DFT results

Calculations on the reaction of adsorbed NH2 with adsorbed oxygen to form adsorbed NH and adsorbed OH on Al/Cu-terminated θ-CuAl2(101) with rev-vdW-DF2 yield a transition-state N–H bond length for the bond being broken of 1.61 Å, a H-O bond length in the transition state (forming bond) of 1.08 Å, an abs(ν_imag) at the TS, rigid slab of 161 1/cm, a total net Bader charge of the adsorbed species in the TS geometry of -2.51 e and a ZPE correction to Ea,fwd of -0.10 eV. Calculations on the bond-breaking step that turns adsorbed Hf(NH3)I2 into adsorbed Hf(NH2)I2 plus hydrogen adatom on Hf/N-terminated HfN(100) with rev-vdW-DF2 (remark: the barrier may be too low, as DFT didn't follow the whole path) yield a transition-state N–H bond length for the bond being broken of 1.37 Å, an abs(ν_imag) at the TS, rigid slab of 1284 1/cm, a total net Bader charge of the adsorbed species in the TS geometry of -0.38 e and a ZPE correction to Ea,fwd of -0.19 eV. With rev-vdW-DF2, we obtain for NH3(ad) → NH2(ad) + H(ad) on Al/Co-terminated CoAl(110) precovered with Al(CH3) at 6.6 × 10¹⁴ cm⁻² (0.91 nm² surface supercell) (remark: the layer rearranges into a higher form than its reference, and a lower one may exist) a transition-state N–H bond length for the bond being broken of 1.37 Å, an abs(ν_imag) at the TS, rigid slab of 1060 1/cm, a total net Bader charge of the adsorbed species in the TS geometry of -0.37 e and a ZPE correction to Ea,fwd of -0.17 eV.